Calculations on YGaN2 (R3m) (on the lattice of ScGaN2) with DFT-HSE06 yield a computed smallest direct gap of 3.033 eV. Calculations on Hf4GeSn3 (P-43m) with DFT-r2SCAN yield a computed smallest direct gap of 0.169 eV. With DFT-HSE06, we obtain for CsRbH2Br4 (I422) (on the lattice of CsRbH2Cl4) a computed smallest direct gap of 5.815 eV. With DD-RSH-CAM, we obtain for Bi2 Cs1 F7 (Cmmm) (+0.75% uniaxial strain along [001]) a computed smallest direct gap of 7.171 eV. Calculations on I2 Se2 Zr1 (C2/m) (+1% biaxial strain in the (001) plane) with r2SCAN+D3(BJ)-ATM yield a computed smallest direct gap of 1.448 eV. Experimentally, Ba1 O1 (NaCl type, Fm-3m) has a smallest direct gap of 3.98 eV (single crystal, 2 K, direct gap at X point). With DFT-PBEsol, we obtain for Ba1 O1 (P6₃mc) a computed smallest direct gap of 2.476 eV. With GW (G0W0@HSE06), we obtain for Sr4TeSe3 (P4/mmm) a computed smallest direct gap of 3.614 eV. With DFT-HSE06, we obtain for Ca1 S3 (Aea2) a computed smallest direct gap of 1.962 eV and a reciprocal of the direction-averaged inverse hole effective mass of 0.706 m₀. Calculations on palmierite-type Ba₃P₂O₈ (+6.75% shear strain between [1-100] and [11-20]) with HISS yield a computed smallest direct gap of 7.905 eV. With r2SCAN0, we obtain for Mg1 Pb2 S4 Sn1 (P2/m) (on the lattice of Pb2MgSnSe4) a computed smallest direct gap of 1.457 eV. As measured, unstrained BaTiO3 (P4mm) has a smallest direct gap of 3.05 eV (298 K, optical absorption). Calculations on tetragonal BaTiO₃ (P4mm) (-2.4% biaxial strain in the (110) plane, other dimensions held) with DFT-HSE06 yield a computed smallest direct gap of 3.524 eV. With DFT-r2SCAN, we obtain for Li1 Na3 Se2 (P-4m2) a computed smallest direct gap of 2.926 eV.